amorphous SiO2 with 4.1 F per nm², ligand transfer F* + AlCl2(CH3) → Cl* + AlFCl(CH3), which hands Cl to a top Si atom (originally bonded to 3 O and 1 F), 1.45 nm² cell
functional: RPBE//r2SCAN+rVV10
remark: not checked against measurements; one patch of a glass that a learned potential made; the surface is metastable, as it has a lower form
adsorption energy before reaction (negative if bound): 0.08 eV
overall reaction energy, separated reactants to separated products: 0.29 eV
reaction energy before product desorption, relative to the separated reactants: 0.86 eV
desorption energy (E_des) of the gas-phase product: -0.56 eV

Si0.5Ge0.5(100)-(2×1), with one H on each dimer atom, etch step (*GeH)(*Si)2SiH + HCl(g) → (*Si)2SiHCl + *GeH2 (HCl breaking the Si-Ge dimer bond), at the Si that starts bonded to H at 1.49, Si at 2.35, Si at 2.36 and Ge at 2.46 Å, whose 2.46 Å bond breaks, 1.22 nm² cell
functional: rev-vdW-DF2//r2SCAN+rVV10
remark: not checked against measurements; one random arrangement of the alloy
reactant adsorption energy (negative if bound): -0.16 eV
E_rxn (product minus isolated reactants): -0.84 eV